{"compound": "MgZnO2", "space_group": "P3m1", "method": "GGA-PBE", "structural energy difference relative to the Cm form [meV atom⁻¹]": -0.47}